First-principles data

amorphous InGaZnO$_{4}$ quenched at 3 K/ps, In atom (neighbours O at 2.10, 2.11, 2.19, 2.26, 2.32 and 2.51 Å; nearest metal Ga at 3.22 Å; 4.41 Å from the defect) at interstitial H (charge 0; as H on metal; nearest metals Zn at 1.7 Å, Zn at 1.8 Å, Ga at 2.9 Å, Zn at 3.4 Å and Zn at 3.5 Å) by HSE06 on r2SCAN geometries (remark: a learned potential made the glass; this form is never the stable one in HSE06) -> net s spin on the atom (in its PAW sphere) -0.003 electrons, net p spin on the atom (in its PAW sphere) -0.001 electrons, net d spin on the atom (in its PAW sphere) 0.003 electrons